Simulation summary

Calculations on CdZn₂Se₃ (P6₃mc) with r2SCAN yield a formation energy per atom of -0.79 eV per atom.
Calculations on MgLaLuGe₂ (Cmmm) with SevenNet-l3i5 (machine-learned potential) yield a lowest zone-centre optic mode frequency (negative when imaginary) of 54.52 cm⁻¹.